First-principles data

PBEsol ΔSCF on r²SCAN+rVV10 geometries gives a surface Zn atom (bonded to 3 O; 1.2 Å below the adsorbate-free surface's top heavy atom) beside intact adsorbed SiMe3(NHSiMe3) on bare a-InGaZnO₄ (surface concentration Γ = 0.86 nm⁻²) (remark: its lab check passed, but had no case like this; one small patch, and a learned potential made the glass; a bond of the surface opens) a Zn 2p3/2 core-level shift with respect to the substrate line of 0.31 eV.